formula & symmetry & case & theory & remark & result \\
\hline
rhombohedral CsAuF$_6$ & R$\bar{3}$ & (11$\bar{2}$0)-oriented surface, 11.9 Å thick film & HISS & - & calculated smallest direct gap 5.481 eV \\
trigonal Mn$_2$PtNi$_9$ & P$\bar{3}$m1 & (0001)-oriented surface, 12.3 Å thick film & PBEsol+DMFT & - & calculated band gap 0.00 eV \\
tetragonal TaNb$_{14}$Sn & P4/mmm & neutral tantalum-on-niobium antisite ($\mathrm{Ta_{Nb}}$) (site 2 of 5), 32-atom host supercell, chemical potentials taken from the elemental phases & PBEsol & - & formation energy 0.05 eV \\
trigonal Ru$_7$Co$_5$ & P3m1 & - & r2SCAN & not the ground state & lattice constant a 2.652 Å; lattice constant c 24.73 Å \\
orthorhombic Ga$_2$AlPAs$_2$ & Imm2 & (010)-oriented surface, 17.8 Å thick film & HSE06 & - & calculated smallest direct gap 2.184 eV \\
CsKAcBiTe4 & P2/m & - & HSE06 & - & volume 42.4 Å³ per atom \\
tetragonal GdVO$_4$ & I4$_1$/amd & (100)-oriented surface, 3.6 Å thick film & PBEsol & - & largest spin moment on one atom 6.845 μB \\
cubic SrAuBi & F$\bar{4}$3m & - & PBEsol & - & lattice constant a 7.060 Å; density 9.317 g/cm³; mean distance to the nearest neighbour 3.057 Å; shortest distance between two atoms 3.057 Å \\
hexagonal ordered Cs$_{2.5}$K$_{0.5}$Bi & P$\bar{6}$m2 & neutral cesium-site vacancy ($\mathrm{V_{Cs}}$) (next to 4 Bi and 7 Cs), 32-atom host supercell, chemical potentials taken from the elemental phases & r²SCAN+D4 & - & formation energy 0.95 eV \\
orthorhombic NiCuAl & Cmcm & (010)-oriented surface, 5.9 Å thick film & N12 & doubtful: it includes the strain energy of another functional's geometry & surface energy 2.12 J/m² \\
monoclinic Ag$_3$TeSe$_2$SF & Cm & - & PBEsol & - & onset of strong absorption (10 per μm) 1.310 eV; reflectance at 589 nm 28.45 %; refractive index at 589 nm 2.892; extinction coefficient at 589 nm 1.010; refractive index at 193 nm 2.154; extinction coefficient at 193 nm 1.367 \\
hexagonal Cu$_3$Sn & P6$_3$/mmc & (11$\bar{2}$0)-oriented surface, 11.0 Å thick film & HSE06 & doubtful: it includes the strain energy of another functional's geometry & surface energy 1.16 J/m² \\